First-principles data

rhombohedral InScGaAlSe6 (R3); GGA-PBE (remark: doubtful); hole conductivity effective mass (directional harmonic mean) 0.719 m_e
cubic Ca2HfZrO6 (Fm-3m), at 3 GPa; r²SCAN (remark: doubtful); hole conductivity effective mass (directional harmonic mean) 1.263 m_e
hexagonal ZrSiC2 (P6_3mc); RPBE; hole conductivity effective mass (directional harmonic mean) 0.235 m_e
rhombohedral YInOSe (R3m); GGA-PBEsol; hole conductivity effective mass (directional harmonic mean) 0.445 m_e
orthorhombic SnSi2Ge3 (C222); GLLB-SC; hole conductivity effective mass (directional harmonic mean) 0.107 m_e
orthorhombic B2NP (Pmm2), at 1.5 GPa; GFN1-xTB (tight binding) (remark: doubtful); hole conductivity effective mass (directional harmonic mean) 0.500 m_e
SnSiO4 (C2), +1.6% uniaxial strain along [010], other dimensions held; GGA-PBEsol (remark: doubtful); hole conductivity effective mass (directional harmonic mean) 6.914 m_e
tetragonal LaSiGeTaO8 (I-4m2), -1.5% biaxial strain in the (100) plane; GGA-PBEsol; hole conductivity effective mass (directional harmonic mean) 0.902 m_e; mean in-plane stress (negative in compression) -7.310 GPa
monoclinic ordered Sn0.25Si0.75O2 (C2), +2% biaxial strain in the (001) plane; GGA-PBE; hole conductivity effective mass (directional harmonic mean) 2.721 m_e; E_strained − E_unstrained 0.558 meV/atom; mean in-plane stress (negative in compression) 0.576 GPa
tetragonal Al5P2As2Sb (I-4m2), on the lattice of Ga5P2As2Sb; SCAN (remark: doubtful); hole conductivity effective mass (directional harmonic mean) 0.407 m_e
tetragonal Ca2AlTaO6 (P4/mmm); GGA-PBE (remark: doubtful); hole conductivity effective mass (directional harmonic mean) 1.226 m_e
rhombohedral LuYAl2O6 (R32); GGA-PBE; hole conductivity effective mass (directional harmonic mean) 0.914 m_e
anti-Ruddlesden-Popper Sr4Sb2O (I4/mmm); GGA-PBEsol; hole conductivity effective mass (directional harmonic mean) 0.261 m_e
10H-ZnS (P6_3mc), -1.6% biaxial strain in the (0001) plane; GGA-PBE; hole conductivity effective mass (directional harmonic mean) 0.424 m_e; E_strained − E_unstrained 5.222 meV/atom; mean in-plane stress (negative in compression) -2.478 GPa [experiment: unstrained ZnS (phase not stated): hole mass = 0.58 m_e]
TaSbO5 (I4mm), at 10 GPa; GGA-PBE (remark: doubtful); hole conductivity effective mass (directional harmonic mean) 1.491 m_e
monoclinic GeSi2N4 (Cc); LDA (remark: doubtful); hole conductivity effective mass (directional harmonic mean) 1.394 m_e
ScTlS2 (P63/mmc), +2.4% biaxial strain in the (10-10) plane, other dimensions held; GGA-PBE; hole conductivity effective mass (directional harmonic mean) 0.373 m_e; E_strained − E_unstrained 9.350 meV/atom; mean in-plane stress (negative in compression) 2.607 GPa
monoclinic Mo4S2SeTe5 (Pm); rev-vdW-DF2; hole conductivity effective mass (directional harmonic mean) 1.406 m_e
Li3Bi (P63/mmc), -2.4% uniaxial strain along [0001], other dimensions held; GGA-PBE; hole conductivity effective mass (directional harmonic mean) 0.249 m_e; E_strained − E_unstrained 2.967 meV/atom; uniaxial tensile stress (negative in compression) -1.719 GPa
tetragonal NaScHf2O6 (I-42m); optB88-vdW; hole conductivity effective mass (directional harmonic mean) 1.279 m_e
Sc4InN5 (Immm), +2.4% uniaxial strain along [001], other dimensions held; GLLB-SC; hole conductivity effective mass (directional harmonic mean) 0.467 m_e
rhombohedral ordered Sc0.6In0.4N (R-3m); r²SCAN; hole conductivity effective mass (directional harmonic mean) 0.423 m_e
orthorhombic ordered Hf0.5Zr0.5O2 (Pmmn), +0.8% biaxial strain in the (001) plane; GGA-PBE (remark: doubtful); hole conductivity effective mass (directional harmonic mean) 1.492 m_e
monoclinic BaHg2Si2Se7 (Pc), +3% biaxial strain in the (001) plane, other dimensions held; GGA-PBE (remark: doubtful); hole conductivity effective mass (directional harmonic mean) 1.096 m_e
trigonal BaAlSiH (P3m1), +1% biaxial strain in the (0001) plane; rSCAN; hole conductivity effective mass (directional harmonic mean) 0.714 m_e
monoclinic HgZn7Se4S4 (Pm); GGA-PBE; hole conductivity effective mass (directional harmonic mean) 0.302 m_e
monoclinic TaVO5 (Pm), at 9 GPa; GGA-PBE; hole conductivity effective mass (directional harmonic mean) 1.752 m_e
monoclinic CsCdI2Br (C2); PBE+SOC (remark: doubtful); hole conductivity effective mass (directional harmonic mean) 1.855 m_e
monoclinic Pb3ZrTi2O9 (Pm); rSCAN (remark: doubtful); hole conductivity effective mass (directional harmonic mean) 0.558 m_e
K4PbCSe (R3m); PBE+D3 (remark: doubtful); hole conductivity effective mass (directional harmonic mean) 2.583 m_e
cubic Pb2SnTiO6 (Fm-3m); WC (remark: doubtful); hole conductivity effective mass (directional harmonic mean) 0.800 m_e
monoclinic YLuTa2O8 (C2), -1.2% biaxial strain in the (001) plane; mBJ; hole conductivity effective mass (directional harmonic mean) 2.507 m_e